{"formula": "PdSi2", "sg": "#225", "xc": "MVS", "density of states N(E) averaged over approximately EF ± 0.2 eV [states/eV per atom]": 0.268, "⟨vF⟩ [10⁵ m/s]": 8.040}
{"formula": "Nb3ZrC4", "sg": "#139", "xc": "hybrid DFT (HSE06)", "density of states N(E) averaged over approximately EF ± 0.2 eV [states/eV per atom]": 0.283}
{"formula": "AgAuSc", "sg": "#107", "case": "+1% [110] uniaxial strain", "xc": "WC", "density of states N(E) averaged over approximately EF ± 0.2 eV [states/eV per atom]": 0.383, "⟨vF⟩ [10⁵ m/s]": 5.369}
{"formula": "Sc2Se", "sg": "P-3m1", "xc": "DFT (LDA)", "density of states N(E) averaged over approximately EF ± 0.2 eV [states/eV per atom]": 1.260, "⟨vF⟩ [10⁵ m/s]": 1.819}